Computed values

Formula & Symmetry & Functional & Bulk modulus [GPa] \\
\hline
ordered ScPt$_{2}$Si$_{0.5}$Ge$_{0.5}$ & Amm2 & r²SCAN & 181 \\
GaV$_{4}$MgC$_{2}$ & P$\bar{6}$m2 & PET-OMAD-S (machine-learned potential) & 138 \\
CuMgBa & P4/nmm & GGA-PBEsol & 19 \\
Mo$_{3}$Zr$_{2}$Ge$_{4}$ & P2$_{1}$/c & PET-OMat-S (machine-learned potential) & 160 \\
In2Ga2B4AsP7 & P1 & MACE-MPA-0+D3(BJ) (machine-learned potential) & 95 \\
Al$_{4}$NiRh$_{2}$ & R$\bar{3}$m & GGA-PBEsol & 164 \\
Ag2HgSiSeTe3 & Cm & PET-OMat-S (machine-learned potential) & 33 \\
In3GaTeS3 & Pm & GGA-PBEsol & 35 \\